Simulation summary

When HfNbMn2 (space group No. 123) is calculated with DFT (r2SCAN), the 5d orbital population per Hf atom (occupied states) is 3.3, the mean energy of the filled hafnium 5d states measured from the Fermi level is -1.90 eV, the 4d orbital population per Nb atom (occupied states) is 4.6, the mean energy of the filled niobium 4d states measured from the Fermi level is -1.73 eV, the 3d orbital population per Mn atom (occupied states) is 5.6 and the mean energy of the filled manganese 3d states measured from the Fermi level is -2.44 eV.